First-principles data

Task: estimate the HSE06 result for a (110)-oriented PdAuIn$_{2}$ surface (#225) (4.7 Å thin film).
Answer: calculated band gap 0.00 eV

Task: estimate the HSE03 result for a (0001)-oriented Au$_{6}$GeBi$_{2}$ surface (#164) (5.8 Å thin film).
Answer: calculated band gap 0.00 eV

Task: estimate the HSEsol result for a (100)-oriented ZrTi$_{2}$In$_{5}$ surface (#139) (8.5 Å thin film).
Answer: calculated band gap 0.00 eV

Task: estimate the HISS result for a (001)-oriented YPd$_{2}$Ga surface (#62) (8.3 Å thin film).
Answer: calculated band gap 0.00 eV

Task: estimate the HSE06 result for FeCoPt$_{4}$Ni$_{2}$ (#139).
Answer: calculated band gap 0.00 eV

Task: estimate the HISS+SOC result for Al3B2P4As (Cm).
Answer: calculated band gap 1.57 eV

Task: estimate the HSE06 result for a slab model of the (010) surface of CaMg$_{2}$Cu$_{2}$ (roughly 9 angstroms thick, using the ordered phase's crystallographic axes, outermost magnesium atoms replaced by cadmium).
Answer: calculated band gap 0.00 eV

Q: What does PBEsol give for a (100)-oriented In$_{2}$AlAsSb$_{2}$ surface (#119) (6.6 Å thin film) (remark: doubtful: the gap is so narrow that the bands may be crossed or inverted)?
A: The calculated band gap is 0.04 eV.

Task: estimate the r2SCAN result for Hf$_{2}$ZrNi$_{3}$PdAs$_{4}$ (#8).
Answer: calculated band gap 0.49 eV

Task: estimate the HSE06 result for a (100)-oriented SrPtAuAl$_{5}$ surface (#44) (10.3 Å thin film).
Answer: calculated band gap 0.00 eV

Q: What does rev-vdW-DF2 give for a (010)-oriented Ca$_{2}$PtAu surface (#38) (3.9 Å thin film)?
A: The calculated band gap is 0.00 eV.

Q: What does HSE06 give for BaPb7Si4O16 (Pm)?
A: The calculated band gap is 4.23 eV.